First-principles data

HSE06 run on aluminum antimonide, Ta_Al finished: nearest-neighbour Ta–Sb distance, charge state +1 = 2.71 Å, off-center distance of the Ta dopant, charge state +1 = 0.09 Å, nearest-neighbour Ta–Sb distance, charge state 0 = 2.72 Å, off-center distance of the Ta dopant, charge state 0 = 0.05 Å, nearest-neighbour Ta–Al distance, charge state -1 = 2.82 Å, off-center distance of the Ta dopant, charge state -1 = 2.52 Å